DFT results

[r2SCAN+rVV10] otherwise clean Si(001)-2×1, with one As atom in the nearest like top site that isn't bonded to the site, reaction Cl* + H* → HCl(g) (recombinative desorption) at the two atoms of one dimer (Si-Cl and Si-H), 2.36 nm² cell (remark: this method missed its lab check on barriers; the saddle may be that of another motion): reaction barrier = 2.79 eV, activation energy of the reverse reaction starting from the adsorbed products = 0.06 eV, energetic span δE, max(Ej − Ei) with state j after state i, desorption included = 2.96 eV
[RPBE//r2SCAN+rVV10] low-cristobalite SiO₂(101) with 4.9 single silanol groups per square nanometre, reaction O-Zr(C5H5)(NMe2)2* → O-Zr(C5H5)(NMeCH2)* + HNMe2 (hydrogen transfer between ligands; following O-H* + ZrCp(NMe2)3 → O-Zr(C5H5)(NMe2)2* + HNMe2; the grafted Zr is bonded to one O of the surface), 1.63 nm² simulation cell (remark: not checked against measurements): reaction barrier = 1.44 eV, activation energy of the reverse reaction starting from the adsorbed products = 0.73 eV
[rev-vdW-DF2//r2SCAN+rVV10] bare cubic TaN(100), distorted, reaction MoF6 → MoF5* + F*, 1.54 nm² cell (remark: r2SCAN+rVV10 missed its lab check on barriers; a lower path may exist; a structure isn't fully relaxed; its electronic state is in doubt; the ideal slab's distortion is peculiar to this cell): activation barrier relative to the adsorbed state = 0.17 eV, saddle-point energy relative to the isolated reactants = -4.75 eV
[r2SCAN+rVV10] clean GaAs(110), reaction Zn(CH3)2(g) → ZnCH3* + CH3* (dissociative adsorption; ZnCH3 goes to the As atom and CH3 to the Ga atom) at two bonded surface atoms (bare Ga and bare As), 1.35 nm² cell (remark: this method missed its lab check on barriers; a barrierless path may exist; a lower path may exist): Ea from the adsorbed state = 0.01 eV, energy of the transition state above the separated reactants = -0.57 eV, backward reaction barrier = 0.80 eV, overall barrier height, largest energy difference between any state and a later, higher one = 0.01 eV
[ωB97M-V//r2SCAN+rVV10] a-Al₂O₃ (7.2 OH/nm²), reaction C2H6ClOSi* + H* → C2H7ClOSi at a full inhibitor layer of dichlorodimethylsilane (bound by SiMe2Cl2 + H* → SiC2H6Cl* + HCl; 3.6 per nm²), 1.11 nm² periodic slab model (remark: r2SCAN+rVV10 missed its lab check on layers' densities and losses; one patch of a glass that a learned potential made; the slab has a lower form): activation energy barrier = 0.76 eV, reaction energy before product desorption = 0.62 eV, energy of reaction to the separated products = 1.51 eV, E_des of the gaseous product = 0.89 eV
[rev-vdW-DF2//r2SCAN+rVV10] bare copper(111), reaction C4H10N* → C4H9* + HN* at a full inhibitor layer of butylamine (bound by BuNH2 → C4H10N* + ½ H2; 6.1 per nm²), 1.48 nm² periodic slab model (remark: r2SCAN+rVV10 missed its lab check on layers' densities and losses): activation energy barrier = 2.08 eV
[rev-vdW-DF2//r2SCAN+rVV10] clean InP(110) surface, reaction N (adatom) + P (top layer) → N (top layer) + P (adatom) (an adatom's exchange into the top layer), 1.47 nm² simulation cell (remark: not checked against measurements; its electronic state is in doubt): activation energy from an intermediate = 1.75 eV, Ea,rev (from an intermediate) = 1.46 eV
[rev-vdW-DF2//r2SCAN+rVV10] hydroxylated monoclinic ZrO₂(-111) with 4.5 bridging OH/nm², reaction O-H* + ZrCp(NMe2)3 → O-Zr(NMe2)3* + CpH (first ligand exchange), 1.33 nm² simulation cell (remark: r2SCAN+rVV10 missed its lab check on barriers; a higher saddle may lie on the way; the saddle covers only a later part of the step): E_act, measured from the start of the reaction coordinate = 0.20 eV, energy of the transition state above the separated reactants = -1.79 eV, activation energy of the reverse reaction starting from the adsorbed products = 0.71 eV, energetic span δE, max(Ej − Ei) with state j after state i, desorption included = 0.56 eV
[HSE06-D3(BJ)//r2SCAN+rVV10] otherwise Cl-covered Si(001)-2×1, reaction H* + H* → H2(g) (recombinative desorption) at the two atoms of one dimer (Ge-H and Ge-H), 2.36 nm² cell (remark: r2SCAN+rVV10 missed its lab check on barriers): reaction barrier = 2.29 eV, activation energy of the reverse reaction starting from the adsorbed products = 0.90 eV
[ωB97M-V//r2SCAN+rVV10] InF₃(01-12) surface, ligand transfer F* + SiHCl(CH3)2 → Cl* + SiHF(CH3)2, which hands Cl to a top In atom (originally bonded to 6 F), in-plane supercell area: 1.17 nm2 (remark: r2SCAN+rVV10 missed its lab check on barriers): Ea from the adsorbed state = 0.21 eV, ΔETS (relative to the separated reactants) = -0.25 eV, Ea,rev (from the adsorbed products) = 0.95 eV, highest overall barrier between any state and a later state, with the desorption step counted = 0.49 eV
[ωB97M-V//r2SCAN+rVV10 with a CCSD(T) cluster correction] Si(100)-(2×1), with one H on each dimer atom, etch step (*Ge)2(*SiH)SiF + HF(g) → (*Ge)(*SiH)SiF2 + *GeH (HF breaking the Si-Ge back bond; Ge in place of two of the site's Si neighbours), 1.18 nm² cell (remark: r2SCAN+rVV10 missed its lab check on barriers): Ea from the adsorbed state = 1.78 eV, ΔETS (relative to the separated reactants) = 1.45 eV, backward reaction barrier = 2.09 eV
[optB88-vdW//r2SCAN+rVV10] amorphous Si2N2O with 1.7 NH2, 3.4 OH and 3.4 NH per nm², reaction N-H* + SnCl4 → N-SnCl3* + HCl, 1.18 nm² cell (remark: r2SCAN+rVV10 missed its lab check on barriers; a higher saddle may lie on the way; its edge-sharing tetrahedra may be unusually reactive; one patch of a glass that a learned potential made; the slab has a lower form): activation barrier relative to the adsorbed state = 0.86 eV, saddle-point energy relative to the isolated reactants = -0.43 eV